According to optB88-vdW, neutral Si on the Sn site in SnTi4SiN2 (P-6m2) (cell size N_atoms = 32) has a density of states N(E) averaged over approximately EF ± 0.4 eV of 0.573 states/eV per atom.

According to DFT-PBEsol, Pt substituting for Pd (next to 5 Mn and 9 Pd) in Mn2Pd3 (I4/mmm) (6.67% Pt) (remark: not the ground state) has a net spin magnetization integrated over the cell of 44.47 μ_B and a maximum spin magnetic moment on a single atom of 3.897 μ_B.